First-principles data

DFT (PBEsol) predicts that In3Al4P3As4 [R3m] (at 4.5 GPa) has a hole eff. mass (directional harmonic avg.) of 0.261 m_e.
DFT-LDA gives WMo3S8 [#44] a hole eff. mass (directional harmonic avg.) of 0.735 m_e.
rev-vdW-DF2 gives PbSnO2 [Pma2] (+1% biaxial strain in the (001) plane) a hole eff. mass (directional harmonic avg.) of 1.256 m_e, a strain-induced change in total energy of 0.805 meV atom⁻¹ and a mean biaxial stress (tension positive) of 0.922 GPa.
DFT (PBEsol) gives ZrRb4Se4 [#215] (+1% biaxial strain in the (110) plane) (remark: doubtful) a hole eff. mass (directional harmonic avg.) of 5.046 m_e.
DFT (PBEsol) gives SnSi6C7 [#160] (+1% biaxial strain in the (0001) plane) a hole eff. mass (directional harmonic avg.) of 0.617 m_e, a strain-induced change in total energy of 3.514 meV atom⁻¹ and a mean biaxial stress (tension positive) of 5.063 GPa.
DFT-LDA predicts that Mo4SSe7 [#6] (+1.5% biaxial strain in the (001) plane) has a hole eff. mass (directional harmonic avg.) of 0.831 m_e.
DFT (PBEsol) gives zirconium oxysulfide [#198] a hole eff. mass (directional harmonic avg.) of 0.629 m_e, a G_VRH of 54.61 GPa, a Young's modulus (Voigt–Reuss–Hill average) of 145.4 GPa, an elastic modulus C11 of 211.2 GPa and an elastic modulus C12 of 110.2 GPa.
SCAN gives BiNbLi2O6 [#148] (+2.25% biaxial strain in the (0001) plane) (remark: doubtful) a hole eff. mass (directional harmonic avg.) of 2.228 m_e.
DFT (PBEsol) predicts that ZnIn2Te4 [I-4] has a hole eff. mass (directional harmonic avg.) of 0.173 m_e.
DFT (r2SCAN) predicts that a sheet of GeSe (+3% biaxial strain in its plane) has a hole eff. mass (directional harmonic avg.) of 0.336 m_e.
LDA (VWN) predicts that a 2D form of platinum diselenide (+0.5% uniaxial strain in its plane, at right angles to a shortest lattice vector) has a hole eff. mass (directional harmonic avg.) of 3.398 m_e.
AM05 gives Ta2LiNaO6 [#146] (remark: doubtful) a hole eff. mass (directional harmonic avg.) of 2.192 m_e.
DFT-LDA gives Ge2SeTe [#8] (+1% biaxial strain in the (010) plane) (remark: doubtful) a hole eff. mass (directional harmonic avg.) of 0.094 m_e.
GLLB-SC predicts that CdMgTe2 [#160] (-0.75% biaxial strain in the (0001) plane) has a hole eff. mass (directional harmonic avg.) of 0.322 m_e.
DFT (r2SCAN) gives Pb6SeS2Te3 [#157] a hole eff. mass (directional harmonic avg.) of 0.532 m_e.
GLLB-SC predicts that Mo2S3Te [#156] (-1.5% biaxial strain in the (0001) plane) has a hole eff. mass (directional harmonic avg.) of 1.190 m_e.
r2SCAN+rVV10 predicts that NbScMg2O6 [#123] (remark: doubtful) has a hole eff. mass (directional harmonic avg.) of 1.749 m_e.
mBJ gives Al2Ga2InN5 [#160] a hole eff. mass (directional harmonic avg.) of 0.840 m_e.
DFT (PBE) gives spinel tin nitride (at 9 GPa) (remark: doubtful) a hole eff. mass (directional harmonic avg.) of 0.824 m_e.
DFT-LDA predicts that manganese silicon nitride [#33] has a hole eff. mass (directional harmonic avg.) of 1.233 m_e and a largest atomic spin magnetic moment of 4.271 Bohr magnetons.
rev-vdW-DF2 predicts that AlScN2 [#166] (+1% biaxial strain in the (10-10) plane) has a hole eff. mass (directional harmonic avg.) of 0.481 m_e, a strain-induced change in total energy of 2.929 meV atom⁻¹ and a mean biaxial stress (tension positive) of 4.689 GPa.
DFT (PBE) predicts that baddeleyite-type NbNO has a hole eff. mass (directional harmonic avg.) of 1.224 m_e.
DFT (r2SCAN) predicts that rock-salt lithium fluoride (at 20 GPa) (remark: doubtful) has a hole eff. mass (directional harmonic avg.) of 2.178 m_e.
DFT (PBEsol) gives Al6GaSb7 [#119] (-0.5% biaxial strain in the (001) plane) a hole eff. mass (directional harmonic avg.) of 0.157 m_e, a strain-induced change in total energy of 0.386 meV atom⁻¹ and a mean biaxial stress (tension positive) of -0.411 GPa.